Calculated properties

[r²SCAN ΔSCF on r²SCAN+rVV10 geometries] α-cristobalite SiO2(101) with 2.4 OSiMe3 and 2.4 OH per nm², C atom (in a molecule with no bond to the surface; bonded to N and 2 C; C-N 1.35 Å, C-C 1.40 to 1.41 Å) of intact adsorbed benzotriazole, coverage 0.61 per nm² (remark: its lab check passed, but had no case like this; one of several forms of this termination): BE(C 1s) relative to E_vac of the surface prior to adsorption (single-line experimental calibration) = 290.99 eV
[r²SCAN ΔSCF on r²SCAN+rVV10 geometries] bare Cu(100), Mo atom (in C5MoO5; bonded to 5 C, and to 4 Cu of the surface) of reacted Mo(CO)6 (split into C5MoO5 (on Cu) and CO (on Cu)), coverage 0.99 per nm² (remark: not checked against measurements; other products may be lower; less sure for a transition metal in a compound): Mo 3d5/2 core-level shift vs. Mo bonded to 6 C in gaseous molybdenum hexacarbonyl (adsorbate-free surface work function added) = -2.26 eV, initial-state part of the Mo 3d5/2 shift (relative to Mo bonded to 6 C in gaseous hexacarbonylmolybdenum, after adding the adsorbate-free surface's work function) = 0.08 eV, final-state (screening) part of the Mo 3d5/2 shift (relative to Mo bonded to 6 C in gaseous hexacarbonylmolybdenum, after adding the adsorbate-free surface's work function) = -2.34 eV
[r²SCAN] ZnO:Na,In (8.33 and 8.33 cat%, respectively), layered hexagonal structure with the layers fixed flat, σ = 0, single SQS configuration, Zn40Na4In4O48 (remark: not checked against measurements): lattice parameter a = 3.479 angstrom, c-axis lattice constant = 4.489 angstrom
[LAK on r²SCAN geometries] amorphous GaZnO_x (Ga/Zn = 5/1), Ga atom (bonded to 4 O; 2.58 Å from the defect) at an O vacancy (charge 0; the missing O was bonded to 3 Ga; nearest metals Ga at 1.2 Å, Ga at 1.7 Å, Ga at 2.6 Å, Ga at 3.1 Å and Ga at 3.1 Å) (remark: such values missed their lab check; a learned potential made the glass; includes a lasting rearrangement of the glass): NQCC C_Q for Ga-71 = -25.3 MHz
[r²SCAN + T-matrix and Boltzmann transport] AlN (aluminum nitride), Pt-for-Al substitution, defect conc. 1E20/cm3, q = +1, 2 unpaired e⁻, excl. free-carrier scattering (remark: this method missed its lab check on dopants that give free carriers; the defect's scattering is probably a little low; leaves out scattering by the defect's spin or reorientation): avg. phonon-defect scattering rate (ΔIFC only, f = 2 THz) = 1.1 ns⁻¹, avg. phonon-defect scattering rate (ΔIFC only, f = 3 THz) = 8.3 ns⁻¹, avg. phonon-defect scattering rate (ΔIFC only, f = 4 THz) = 56 ns⁻¹, avg. phonon-defect scattering rate (ΔIFC only, f = 6 THz) = 190 ns⁻¹, avg. phonon-defect scattering rate (ΔIFC only, f = 8 THz) = 110 ns⁻¹, avg. phonon-defect scattering rate (ΔIFC only, f = 12 THz) = 92 ns⁻¹
[HSE06 ΔSCF on r²SCAN+rVV10 geometries] amorphous Si2N2O with 1.7 NH2, 3.4 OH and 3.4 NH per nm², surface N atom (bonded to 2 H and 2 Si; donating an H bond to Br, donating an H bond to N; 2.1 Å below the adsorbate-free surface's top heavy atom) beside reacted HBr (split into Br (with no bond to the surface) and H (on N)), coverage 0.85 per nm² (remark: its lab check passed, but had no case like this; one small patch, and a learned potential made the glass; the surface is metastable, as it has a lower form; other products may be lower): BE(N 1s) relative to E_vac of the surface prior to adsorption (single-line experimental calibration) = 404.29 eV, ΔBE(N 1s) vs. the substrate peak = 2.02 eV
[HSE06 on r²SCAN geometries] amorphous InZnO_x (In/Zn = 2/1), In atom (bonded to 6 O; 2.49 Å from the defect) at interstitial H (charge -1; as a hydroxyl; nearest metals Zn at 2.5 Å, In at 2.5 Å, Zn at 2.5 Å, In at 2.9 Å and Zn at 3.1 Å) (remark: such values missed their lab check, which had only other elements; a learned potential made the glass; it may ionize in a larger cell; metals trap two of the electrons, and in HSE06 such forms are almost never as stable as charge +1): C_Q (e²qQ/h) of ¹¹⁵In = -119 MHz
[r²SCAN on HSE06 geometries] zinc-blende SiGe in No. 216, Ni-for-Si substitution, an ordered alloy, charge -1, spin 1/2, about Cs symmetry, nucleus: Si with 4 Ge at 2.39 to 2.41 Å, 3.94 Å from the atom with the most spin, mean of 2 alike (remark: not the lowest state that a search found; not HSE06's ground state; the isotropic part lacks core polarization): ²⁹Si isotropic hf coupling (A_xx + A_yy + A_zz)/3 = -32.4 MHz, axial component b of the ²⁹Si hyperfine tensor (A∥ = a + 2b) = -3.93 MHz
[r²SCAN] Si_Ta in a-Ta39Al14N47, mean of the per-site values (remark: a learned potential made the glass): Si Bader charge = 1.33 e, Bader volume of Si = 10.5 Å^3, local moment on the Si atom = 0 μ_B, nearest-neighbor distance of Si = 1.82 angstrom
[rev-vdW-DF2] CH3CH(CH3)CH3 adsorbed on Al-terminated Ni2Al3(10-11): change in zero-point energy upon adsorption = -0.01 eV, net adsorbate charge (Bader partitioning of the electron density) = -0.09 e, change in work function due to adsorption of one adsorbate per 1.21 nm² = -0.23 eV, harmonic ν_max of the adsorbate = 2997 cm-1
[PBEsol on HSE06 geometries] monoclinic gallia, Pb-for-Ga substitution, charge 0, spin 1/2, on the Ga site with 6 O at a mean 2.00 Å, about Cs symmetry, nucleus: Ga with 6 O at 1.92 to 2.08 Å, 6.13 Å from the atom with the most spin, mean of 2 alike (remark: this charge is never the stable one): ⁶⁹Ga quadrupole coupling constant = 8.34 MHz, net unpaired spin inside the atomic Voronoi polyhedron = 0.001 electrons
[LC-ωPBE-D3(BJ)/SMD//B3LYP-D4] HF attack on a TaO(OH)2-OTaO(OH)2 cluster representing Ta2O5 with Ta–O bond rupture in aqueous medium, 1 further explicit water, 1 mol/L etchant, metal-first pathway (the new group binds the metal first) (remark: this method missed its lab check; the metal has fewer neighbors than in many solids, so may react far more easily than its film; the metal may hold too few waters; ωB97M-V's barriers on metals are below measured ones; forms with a further bridge, which can be much lower, were left out): Gibbs free energy of activation ΔG‡ at 25 °C for the greatest climb from the reactants or any previously reached minimum = 58.5 kJ/mol, log10 of the pseudo-first-order Eyring rate constant per bond in s⁻¹ at 25 °C and 1 mol/L etchant = 2.5
[r²SCAN] GaP (gallium(III) phosphide), vacancy–H defect pair (V_{P}–H_{i}), defect charge of +2: Bader atomic charge at a single Ga site (distance to defect centre: 2.0 Å) = 0.83 e, ⟨q_Bader⟩ over 3 Ga atoms at 2.9 Å from the defect centre = 0.75 e, ⟨q_Bader⟩ over 3 P atoms at 3.6 Å from the defect centre = -0.79 e, ⟨q_Bader⟩ over 5 P atoms at 3.9 Å from the defect centre = -0.78 e, ⟨q_Bader⟩ over 3 P atoms at 4.1 Å from the defect centre = -0.78 e
[HSE] zinc-blende InP in F-43m, In on P's site, charge +2, spin 1, about C3v symmetry, nucleus: In with 4 In at 2.85 to 3.34 Å, part of the defect and with the most spin (remark: the ground state is unsure; the isotropic part lacks core polarization): Fermi contact hyperfine parameter a of ¹¹⁵In = -284 MHz, axial hyperfine parameter b for indium-115 (with A∥ = a + 2b) = -83.8 MHz
[r²SCAN] amorphous GaZnO_x (Ga/Zn = 1/1), O atom (bonded to 1 Ga and 2 Zn; 3.90 Å from the defect) at interstitial H (charge +1; as a hydroxyl; nearest metals Ga at 2.4 Å, Ga at 2.4 Å, Zn at 2.5 Å, Zn at 2.6 Å and Zn at 2.9 Å) (remark: not checked against measurements; a learned potential made the glass; without the cell's charged background, about 0.2 eV higher per unit of positive charge; with the core hole its sign may differ): O 1s binding energy shift without final-state effects, relative to the O average in the defect-free film = -0.29 eV, defect-induced initial-state shift in the O 1s binding energy of the same atom = -0.07 eV
[r²SCAN+rVV10] fluorinated (111) facet of bixbyite-structured Y2O3 carrying 3.1 bridging fluorine atoms per square nanometer, after taking up 3.1 HF per square nanometer, 1.94 nm² surface cell (remark: a rebuilt layer, which a real surface needn't reach): back-bond scission count per cell = 2